N replacing O near the interface of an amorphous HfO2 layer on amorphous In3GaZn2O8, 2.6 Å into the amorphous In3GaZn2O8 from interface 1 | HISS (remark: one site in one model; a metastable level in HSE06; the glass itself may hold the carrier; includes a wider rearrangement of the stack; the same calculation in HSE06 missed its lab check) | Fermi level above the amorphous In3GaZn2O8 VBM at which charge states +1 and 0 have equal formation energy 2.38 eV